Co2AgAl in P3m1, +1% uniaxial strain along [1-100] by EAM (force field) -> energy relative to the unstrained cell 0.551 meV/atom, uniaxial stress, positive in tension 1.262 GPa
Cu2Sb-type MnAlGe in P4/nmm by OFR2 -> net magnetic moment 0.7 μB per atom [experiment: saturation moment per atom = 0.567 μB (Cu2Sb type, spontaneous moment)]